Calculated properties

crystal & case & method & remark & activation energy for permeation, from the gas phase to the top of the easiest path through the glass [eV] & migration energy Em (deepest site to the peak of the lowest-barrier path across the glass) [eV] \\
\hline
regular-density glassy SiO2 (structure created by bond switching) & one NH3 molecule, at one cell's limiting aperture, a ring window of 9 Si and 9 O atoms, centered 2.46 Å from the closest atom of the undeformed glass, nearest contact H–O 2.33 Å & r2SCAN on r2SCAN+rVV10 geometries & not checked against measurements; the glass is a bond-switching model & 0.28 & 0.72 \\
porous organosilicate glass (SiCOH) with two methyl groups to three Si (modelled as Si27C18O45H54) & one H2O molecule, at one cell's bottleneck, centred 2.62 Å from the nearest atom of the undisturbed glass, closest contact H to H 2.50 Å & r2SCAN on r2SCAN+rVV10 geometries & the same calculation in r2SCAN+rVV10 missed its lab check on average over such films; the glass is a bond-switching model; one of the path's saddles is unconfirmed, so the barrier may be too low & -0.15 & 0.24 \\